compound, case, method, remark, result
reaction H2* + Cl* → HCl* + H* on Ni-terminated δ-Ni2Si(100) (axes b < a < c) precovered with 5.7 Cl per nm², 1.05 nm² cell, r²SCAN+rVV10//rev-vdW-DF2, not checked against measurements; an adsorbed state may be short-lived, reaction energy with each species adsorbed separately 0.56 eV
bare GaN (10-10) substrate, "surface Ga atom (bonded to 3 N, and to C of the adsorbate; 0.1 Å below the adsorbate-free surface's top heavy atom) beside intact adsorbed hexafluoroacetylacetone (enol), coverage 1.01 per nm²", PBEsol ΔSCF on r²SCAN+rVV10 geometries, "its lab check passed, but had no case like this; at best metastable, as a reacted form is lower", Ga 2p3/2 CLS relative to the substrate component 0.64 eV
"gas-phase oxidative addition of CH3OH to the rhodium complex Rh(hfac)(CO), yielding RhH(CH3O)(hfac)(CO)", hfac: hexafluoroacetylacetonate, transition-state theory with Eckart tunneling on r²SCAN-D4//ωB97X-D3(BJ), the same calculation in ωB97M-V missed its lab check on rates; may be far slower at low pressure, "log10 rate constant (cm3 molecule-1 s-1, 100 °C, high-P limit) -11.4; log10 rate constant (cm3 molecule-1 s-1, 200 °C, high-P limit) -12.1; log10 rate constant (cm3 molecule-1 s-1, 300 °C, high-P limit) -12.5; log10 rate constant (cm3 molecule-1 s-1, 400 °C, high-P limit) -12.8"
cubic Sc2O3, "P_i migration, path: the lowest for long-range travel, charge -1", PBEsol, a rival form or path lies close; not checked against measurements, "lowest principal value of the elastic dipole difference, saddle point minus orientation-averaged ground state (positive = expansive) -7.3 eV; ΔP_2 (ΔP_1 ≤ ΔP_2 ≤ ΔP_3), principal values of the saddle-point elastic dipole minus the orientation-averaged ground-state dipole, positive = expansive 0.5 eV; max. principal value of the migration dipole tensor, transition state minus orientational average of the ground state (> 0 for expansion) 14.8 eV"